Computed values

amorphous indium gallium oxide with an atomic In:Ga ratio of 1:5, 108 O atoms, quenched sample no. 5, free of defects by HSE06 on r2SCAN geometries (remark: such values missed their lab check; a learned potential made the glass) -> average magnitude of the ¹⁷O quadrupole coupling constant C_Q over all O atoms 5.03 MHz, site-averaged magnitude of the ¹⁷O NMR quadrupolar coupling C_Q (3 sites with 2 metal atoms in the first coordination shell) 5.31 MHz, site-averaged magnitude of the ¹⁷O NMR quadrupolar coupling C_Q (92 sites with 3 metal atoms in the first coordination shell) 5.31 MHz, site-averaged magnitude of the ¹⁷O NMR quadrupolar coupling C_Q (13 sites with 4 metal atoms in the first coordination shell) 3.01 MHz
amorphous indium gallium oxide with an atomic In:Ga ratio of 1:2, pristine structure by LAK on r2SCAN geometries (remark: such values missed their lab check; a learned potential made the glass) -> ¹⁷O NMR quadrupolar coupling C_Q (mean absolute value, averaged over 8 melt-quench models) 4.22 MHz, mean ¹⁷O QCC magnitude (C_Q, lowest of 8 quenched configurations) 4.04 MHz, ¹⁷O NMR quadrupolar coupling C_Q (mean absolute value, maximum over 8 melt-quench models) 4.50 MHz, 1σ sample-to-sample spread in the mean absolute ¹⁷O quadrupolar coupling constant C_Q across 8 quenched samples 0.15 MHz, average magnitude of the ⁷¹Ga quadrupole coupling constant C_Q, mean of 8 quenched samples 17.1 MHz, mean size of the quadrupole coupling C_Q of ⁷¹Ga, lowest of 8 quenched samples 16.0 MHz